Simulation summary

| formula | space group | system | functional | remark | orbital MR (B ⊥ I, Bλ = 100 T nm, three-axis average) [%] | orbital MR (B ⊥ I, Bλ = 1000 T nm, three-axis average) [%] | longitudinal orbital MR (three-axis average, field × mean free path = 100 T nm) [%] | longitudinal orbital MR (three-axis average, field × mean free path = 1000 T nm) [%] |
|---|---|---|---|---|---|---|---|---|
| Ni2HfGa | Fm-3m | r2SCAN structure | HSE06 + Boltzmann transport with a constant mean free path | not checked against measurements | 1.6 | 38 | 0.96 | 15 |